First-principles data

Compound & Space group & System & experiment & Functional & Theoretical band-gap energy [eV] \\
\hline
NbWMo4 & Cmmm & - & - & LDA & 0.00 \\
C4HfVW2 & P4/mmm & - & - & HISS & 0.00 \\
NaCl-type LaO & - & -3% biaxial strain parallel to (001) & unstrained LaO (NaCl type, Fm-3m): band gap 0 eV (metallic, no gap) & HSE06 & 0.00 \\
GaKS3SeSn & P1 & lattice fixed to that of KGaGeSeS3 & - & HSE06 & 3.12 \\